crystal, space group, theory, electronic DOS in a window of about ±0.4 eV centered on the Fermi energy [states/eV per atom]
CaGa₂Sn, Pnma, HSE06 hybrid DFT, 0.212